Simulation summary

Within HSEsol, a neutral Pt-on-Ag antisite (next to 4 Ag and 8 Pt) in Pt5Ag3 intermetallic [#65] (32-atom supercell) is found to have a N(E) within ~0.4 eV of E_F of 0.607 states/eV per atom.

Ru-site Pd in NbRuCu4 intermetallic [#216] (25% Pd substitution) was studied in r2SCAN, where its N(E) within ~0.4 eV of E_F equals 0.490 states/eV per atom.

Within r²SCAN+SOC, a neutral Mg vacancy in GeMg2SiSr2 [#99] (24-atom supercell) is found to have a N(E) within ~0.4 eV of E_F of 0.325 states/eV per atom.

Zr3CrO (zirconium chromium oxide) [#63] was studied in PBEsol, where its N(E) within ~0.4 eV of E_F equals 0.929 states/eV per atom, its polycrystalline shear modulus in the Voigt-Reuss-Hill approximation equals 75.80 GPa, its Young's modulus E in the Hill approximation equals 196.4 GPa, its maximum zone-centre vibrational frequency of the computational cell equals 427.7 cm^-1, its isotropic Poisson ratio (VRH) equals 0.296 and its polycrystalline P-wave velocity equals 6.057 km/s.